Computed values

monoclinic Ba2SiS4 (space group #14) by r2SCAN+rVV10 → splitting of the top two valence bands 0.00 eV
C12H16Br2CuN4O4 (space group P21/c) by r2SCAN+rVV10 shifted to the HSE06 gap → energy at which direct absorption first reaches 1 per micrometre 4.82 eV, computed absorption onset energy minus bandgap 0.88 eV, energy at which direct absorption first reaches 10 per micrometre 5.50 eV, linear absorption coefficient (direct transitions, 589 nm) 0.00 per μm, ideal solar conversion efficiency of a 0.5 micron thick PV cell without phonon-assisted absorption 0.0 %
monoclinic CaBi2O5 (space group #15) by r2SCAN shifted to the HSE06 gap → computed absorption onset energy minus bandgap 0.20 eV, energy at which direct absorption first reaches 10 per micrometre 0.69 eV, linear absorption coefficient (direct transitions, 589 nm) 15 per μm, ideal solar conversion efficiency of a 0.5 micron thick PV cell without phonon-assisted absorption 12.3 %
YIrSn (space group P-62m) by r2SCAN meta-GGA → avg. Im ε_inter for λ from 800 to 2500 nm 21
tetragonal Sc3CrPd12 (space group #123) by r2SCAN meta-GGA → d ln μ/d ln V of the magnetic moment μ 0.55, hydrostatic bulk modulus 160 GPa
cubic HfV4Mo (space group #216) by r2SCAN meta-GGA → absorption cross section per particle volume (C_abs/V) for a small sphere immersed in water, 400 to 700 nm 9.6 μm²/μm³, absorption cross section per particle volume (C_abs/V) for a small sphere immersed in water, 700 to 1350 nm 3.1 μm²/μm³
triclinic HgAl2Te3Se (space group #1) by r2SCAN+rVV10 shifted to the HSE06 gap → refractive index n at 49° from [100] (λ = 589 nm) 3.13, refractive index at 18° from [001] at a wavelength of 589 nm 3.15, refractive index n at 45° from [100] (λ = 589 nm) 3.42
CaSiTeO6 (space group P312) by r2SCAN meta-GGA → m* of holes parallel to the (001) plane 9.3 m_0, hole effective mass along [001] 4.5 m_0
C16H18RuS2 (space group P-1) by r2SCAN+rVV10 → m*_DOS (electrons) 3.9 m_0, CB effective density of states at 300 K 1.9e+20 per cm³, energy separation between the two lowest conduction bands 0.09 eV, hole eff. mass 13 m_0, density-of-states mass m_d* for holes 7.3 m_0, effective density of states at the valence band edge at 300 K 5e+20 per cm³
Ca3Ce2ZrN6 (space group C2/m) by r2SCAN shifted to the HSE06 gap → static refractive index n(0) 2.78, electronic part of the relative permittivity (ε_el) 7.71, real part of the complex refractive index at 589 nm 3.29, double refraction at long wavelengths 0.264, birefringence Δn at 589 nm 0.517, energy at which direct absorption first reaches 1 per micrometre 2.21 eV
orthorhombic V3AlC (space group #62) by r2SCAN meta-GGA → shortest V–C distance 1.97 Å, shortest V–Al distance 2.65 Å
monoclinic Y4Pd3Pt (space group #6) by r2SCAN meta-GGA → Re ε_r at 633 nm wavelength -1.9, imaginary dielectric function ε_2(633 nm) 14
triclinic C7H7KO6S (space group #2) by r2SCAN + spin-orbit coupling → VB spin splitting 0.00 meV, valence-band spin-splitting strength α_v 0.00 eV Å, CB spin splitting 0.00 meV, spin-splitting coefficient α_CB 0.00 eV Å
ZrNiAs (space group P63/mmc) by r2SCAN meta-GGA → zirconium 4d density of states at the Fermi energy per eV per zirconium atom 0.14, nickel 3d density of states at the Fermi energy per eV per nickel atom 0.10, arsenic 4s density of states at the Fermi energy per eV per arsenic atom 0.003, arsenic 4p density of states at the Fermi energy per eV per arsenic atom 0.020
monoclinic RbLiAgBr3 (space group #11) by r2SCAN+rVV10 → rubidium electric field gradient (V_zz) -1.36 ×10²¹ V/m², rubidium electric field gradient (EFG) asymmetry parameter 0.40, abs(C_Q) for Rb 4.38 MHz, maximum rubidium nuclear quadrupole resonance (NQR) frequency 2.25 MHz, lithium electric field gradient (V_zz) 0.04 ×10²¹ V/m², lithium electric field gradient (EFG) asymmetry parameter 0.40
CuGaAl2 (space group Cmcm) by r2SCAN meta-GGA → width of the photon-energy range with hyperbolic dispersion 0.00 eV, avg. Im ε_inter for λ from 800 to 2500 nm 60
monoclinic Cs2Ce2PuS6 (space group #12) by r2SCAN+rVV10 → formation enthalpy -2.05 eV/atom
rhombohedral Rb2NaYbF6 (space group #148) by r2SCAN meta-GGA → Rb 4p orbital occupancy per atom 5.9, DOS-weighted average of E − E_VBM over occupied Rb 4p states -8.97 eV, Yb 5d orbital occupancy per atom 1.1, DOS-weighted average of E − E_VBM over occupied Yb 5d states -3.54 eV, Yb 4f orbital occupancy per atom 13, DOS-weighted average of E − E_VBM over occupied Yb 4f states -1.08 eV
trigonal PtCrRhO6 (space group #163) by r2SCAN meta-GGA → O 2p orbital occupancy per atom 4.8, mean energy of the filled oxygen 2p states measured from the Fermi level -4.45 eV
monoclinic Sb4As3Se (space group #6) by r2SCAN+rVV10 → As 4p orbital occupancy per atom 3.5, mean energy of the filled arsenic 4p states measured from the Fermi level -3.89 eV, Se 4p orbital occupancy per atom 4.3, mean energy of the filled selenium 4p states measured from the Fermi level -4.02 eV
tetragonal La2Ir4AuAs3 (space group #115) by r2SCAN meta-GGA → atomic volume 19.0 A^3/atom
tetragonal Zr2WIn (space group #123) by r2SCAN meta-GGA → zirconium 4d density of states at the Fermi energy per eV per zirconium atom 0.50, tungsten 5d density of states at the Fermi energy per eV per tungsten atom 0.63, indium 5s density of states at the Fermi energy per eV per indium atom 0.008, indium 5p density of states at the Fermi energy per eV per indium atom 0.31
tetragonal Rb2BaFeO4 (space group #82) by r2SCAN+U → in-plane electron effective mass m*_ab 4.0 m_0, m_e* along c 13 m_0
monoclinic Li4CoCl6 (space group #9) by r2SCAN+U → formation enthalpy -1.74 eV/atom